Calculated properties

r2SCAN gives a substitutional F impurity at the N site neighboring a substitutional Be impurity at the Ga site in hexagonal gallium nitride (charge -1, atom: N with 1 Be at 1.75 Å and 3 Ga at 1.91 to 1.95 Å, 1.8 Å from the defect) a Bader charge of N (ground state) of -1.74 e and a change in the Bader charge of N (from the perfect crystal) of -0.13 e.